{"formula": "reaction Mo(CH2CHCH2)Cp(CO)2(g) + 8 H2O(g) → Mo(s) + 10 CO(g) + 13 H2(g)", "xc": "CCSD(T) with measured sublimation enthalpies", "change in enthalpy on reaction, ΔH, at 298 K [eV]": 9.94}
{"formula": "gaseous Nb(NtBu)H2⁺", "case": "triplet, rearranged, cation of: (tert-butylimido)dihydridoniobium", "xc": "r2SCAN-D4//ωB97X-D3(BJ)", "remark": "a ground state's spin is unsure", "singlet energy relative to the triplet (without ZPE) [eV]": 0.06}
{"formula": "atomic Cl adsorbed on Ni/Si-terminated NiSi(111) precovered with 1.9 (Cp) per nm²", "case": "cell cross-section 1.54 nm^2", "xc": "r2SCAN+rVV10//rev-vdW-DF2", "remark": "the same calculation in rev-vdW-DF2 missed its lab check on clean surfaces; the clean surface's cell may differ in width", "adsorption energy penalty vs. the clean surface (positive = weaker binding) [eV]": -0.14}
{"formula": "gas-phase reaction ZnCl(OH) → ZnCl + OH", "xc": "a collision-limit estimate on ωB97M-V//PBE0-D3(BJ)", "remark": "not checked against measurements", "log10 of an upper bound on the high-pressure rate constant in s⁻¹ at 200 °C": -27.2, "log10 of an upper bound on the high-pressure rate constant in s⁻¹ at 300 °C": -19.5, "log10 of an upper bound on the high-pressure rate constant in s⁻¹ at 400 °C": -14.0}
{"formula": "L12 Al3Sc(111) / 3 atomic planes of Ta-terminated rock-salt TaN(111) / L12 Al3Sc(111) junction", "case": "films in order from the bottom, supercell of 4/13/4 surface cells, strained ≤ 2.1% to match, close-packed rows of each film at 14° then 14° to those of the film below, no misorientation between the two leads", "xc": "r2SCAN", "remark": "an idealized interface", "vertical distance between the facing atomic planes of TaN and the Al₃Sc above it [angstrom]": 2.41, "shortest N-Al distance across the top TaN/Al₃Sc interface [angstrom]": 3.58, "shortest N-Sc distance across the top TaN/Al₃Sc interface [angstrom]": 3.77, "shortest Ta-Al distance across the top TaN/Al₃Sc interface [angstrom]": 2.65, "shortest Ta-Sc distance across the top TaN/Al₃Sc interface [angstrom]": 2.84}
{"formula": "a-In-Zn-O (cation ratio In:Zn = 1:5)", "case": "O atom (neighbours Zn at 1.98 Å (which has 4 O), Zn at 2.03 Å (4 O), In at 2.11 Å (3 O), In at 2.34 Å (5 O); 3.35 Å from the defect) at an O vacancy holding one H (charge 0; as H on metal; the missing O was bonded to 1 In and 2 Zn; nearest metals In at 1.7 Å, Zn at 2.2 Å, Zn at 2.5 Å, Zn at 2.6 Å and Zn at 3.1 Å)", "xc": "HSE06 on r2SCAN geometries", "remark": "a learned potential made the glass; this form is never the stable one in HSE06", "s contribution to the local spin moment in the PAW sphere [electrons]": 0.003, "p spin population ρ_p inside the atom's PAW sphere [electrons]": 0.052}
{"formula": "CaPdIn", "sg": "Pnma", "case": "geometry optimized at the r²SCAN level, axis convention b < a < c", "xc": "r2SCAN + Boltzmann transport with a constant mean free path", "remark": "this method missed its lab check; a component's sign depends on the scattering that is assumed; so anisotropic that a polycrystal's value can lie far from the mean", "low-field Hall coefficient R_0 for H ∥ a at T = 295 K [×10⁻¹⁰ m³/C]": 3.58, "low-field Hall coefficient R_0 for H ∥ b at T = 295 K [×10⁻¹⁰ m³/C]": -0.089, "ordinary Hall resistivity per unit field ρ_H/B at 295 K for weak B along c (negative for electron-like conduction) [×10⁻¹⁰ m³/C]": 2.55, "ordinary R_H at 295 K (low-field limit, directional average, negative if electron-like) [×10⁻¹⁰ m³/C]": 2.01}
{"formula": "an N vacancy near the interface of Si3N4 on the polar faces of GaN", "case": "0.8 Å into the GaN from interface 2, the N face, (000-1), of GaN against Si3N4, total charge +1, reaction: the N vacancy + H2 → 2 H on its cations", "xc": "r2SCAN", "remark": "one path at one site in one model; the H2 is bound to the site; the start is hardly a minimum; not checked against measurements", "barrier for the forward reaction [eV]": 0.01, "ΔE = E_final − E_initial [eV]": -1.33}
{"formula": "AlN", "sg": "P63mc", "case": "cleavage through a sheet of As on N sites in the (10-10) plane, wurtzite structure, 1.62 As per nm² or 1 per 4 primitive cells of the plane, neutral cell, cut between atomic planes 1.79 Å apart, with Al and N outermost on both sides", "xc": "r2SCAN+rVV10 on r2SCAN geometries", "remark": "not checked against measurements", "W_sep(with As) − W_sep(pure) per As atom for rigid cleavage [eV]": -2.25, "rigid-block cohesive strength estimated at the separation of maximum traction in r2SCAN [GPa]": 42.2, "relative change in peak traction compared with the pure crystal, estimated at the r2SCAN peak opening [%]": -6.9}
{"formula": "clean Ir(111)", "case": "Ru atom (in C10H8Ru; bonded to 10 C, and to 2 Ir of the surface) of reacted RuCp2 (split into C10H8Ru (on Ir) and 2 × H (on Ir)), at a coverage of 0.98/nm²", "xc": "RPBE ΔSCF on r2SCAN+rVV10 geometries", "remark": "not checked against measurements; other products may be lower; less sure for a transition metal in a compound", "core-level Ru 3d5/2 binding-energy shift (relative to Ru bonded to 10 C in gaseous RuCp2, after adding the adsorbate-free surface's work function) [eV]": 0.37}
{"formula": "a-InGaZnO₄ cooled at a rate of 270 × 10¹² K/s", "case": "O atom (neighbours In at 2.02 Å (which has 5 O), In at 2.16 Å (5 O), In at 2.25 Å (5 O); 2.64 Å from the defect) at an O vacancy (charge +1; the missing O was bonded to 3 In and 1 Ga; nearest metals In at 2.1 Å, In at 2.3 Å, Ga at 2.7 Å, In at 2.8 Å and In at 3.6 Å)", "xc": "r2SCAN", "remark": "not checked against measurements; a learned potential made the glass; it may ionize in a larger cell; this form is never the stable one in HSE06", "isotropic component of the ¹⁷O hyperfine tensor [MHz]": -88.0, "¹⁷O HFC tensor principal value of least magnitude [MHz]": -76.0, "¹⁷O hyperfine tensor eigenvalue of second-largest magnitude [MHz]": -77.0, "¹⁷O HFC tensor principal value of greatest magnitude [MHz]": -109}
{"formula": "gaseous Mo(OEt)5", "xc": "PBE0-D3(BJ)", "shortest centre–ligand Mo–O bond length [angstrom]": 1.845, "r_max(Mo–O), central atom to ligand [angstrom]": 1.926, "intrinsic atomic orbital charge on the central Mo [e]": 1.74, "q_Bader(Mo), central atom [e]": 2.59}
{"formula": "Ru(EtCp)2 adsorbed on bare β-Mo2N(001)", "case": "molecularly adsorbed at 0.69 per nm²", "xc": "r2SCAN+rVV10", "remark": "partly dissociated, with a bond stretched by over 18%; the surface is metastable, as it has a lower form", "total Bader charge summed over the adsorbate atoms, net of nuclear charge [e]": -1.01, "adsorption-induced work function change [eV]": -0.66}
{"formula": "As₂Se₃", "sg": "C2/m", "case": "Crᵢ defect, best-case growth conditions for incorporation, μ_Cr = -1.87 eV with the elemental standard state as zero", "xc": "r2SCAN+rVV10 with HSE06 band edges", "remark": "a lower state may be missing; the defect may not keep this charge in a larger cell; not checked against measurements", "E_form at the VBM (q = +4) [eV]": 1.11, "E_form at the VBM (q = -2) [eV]": 5.19, "E_form at the VBM (q = -3) [eV]": 5.52}
{"formula": "AlP", "sg": "F4̄3m", "case": "embedded four-layer slab with hexagonal stacking on (111), both interfaces combined", "xc": "PBEsol on r2SCAN geometries", "remark": "not checked against measurements", "fault energy per unit area [mJ/m²]": 27.3}
{"formula": "gas-phase dissociation BCl3(thf)⁺ → BCl2(thf)⁺ + Cl", "case": "thf: tetrahydrofuran", "xc": "ωB97M-V//ωB97X-D3(BJ)", "remark": "not checked against measurements", "0 K dissociation energy [eV]": 0.22}